At the r2SCAN level, SrTi2As2O (P4/mmm) shows a shear modulus of 27 GPa and a Young's modulus of 73 GPa. According to r2SCAN, Sc2ZnN (P63/mmc) has a shear modulus of 54 GPa and a Young's modulus of 138 GPa. According to r2SCAN, Ca2FeAlPO3 (P4/nmm) has a shear modulus of 75 GPa and a Young's modulus of 184 GPa. At the r2SCAN level, Na3CuO2 (P42/mnm) shows a shear modulus of 17 GPa and a Young's modulus of 46 GPa. At the r2SCAN+U level, SrW2O6 (C2/m) shows a shear modulus of 40 GPa and a Young's modulus of 105 GPa. According to r2SCAN, In3HfO6 (R-3) has a shear modulus of 44 GPa and a Young's modulus of 121 GPa. According to r2SCAN+rVV10, CuAl2-type Ta2Ni has a shear modulus of 102 GPa and a Young's modulus of 267 GPa. According to r2SCAN, IrHgIn3 (Pm-3m) has a shear modulus of 29 GPa and a Young's modulus of 75 GPa. According to r2SCAN+rVV10, C2H5N3S2 (P21) has a shear modulus of 7 GPa and a Young's modulus of 19 GPa. According to r2SCAN, HfPtAu (P4/nmm) has a shear modulus of 72 GPa and a Young's modulus of 192 GPa. At the r2SCAN level, Zr5BSb3 (P63/mcm) shows a shear modulus of 81 GPa and a Young's modulus of 200 GPa. At the r2SCAN+U level, Ca2Ni3O8 (C2/m) shows a shear modulus of 61 GPa and a Young's modulus of 161 GPa. At the r2SCAN level, ScTi2N2 (R-3m) shows a shear modulus of 103 GPa and a Young's modulus of 262 GPa. According to r2SCAN, Cu6Ag (Immm) has a shear modulus of 48 GPa and a Young's modulus of 130 GPa. According to r2SCAN+U, Mg4VO5 (R-3m) has a shear modulus of 129 GPa and a Young's modulus of 309 GPa. According to PBEsol, MgPd7Au4 (P-1) has a shear modulus of 54 GPa and a Young's modulus of 147 GPa.